crystal; space group; theory; birefringence at 1064 nm, if that lies below the direct gap; refractive index at 1064 nm, if that lies below the direct gap
antifluorite Mg2Ge; Fm-3m; r²SCAN with independent particles and G0W0's gap, at 1064 nm; 0.000; 3.74